Q: What does r2SCAN meta-GGA give for Co3Cu6Ti2Zr in Fmmm?
A: The mean bond length at the Ti site for 12-fold coordination is 2.598 Å.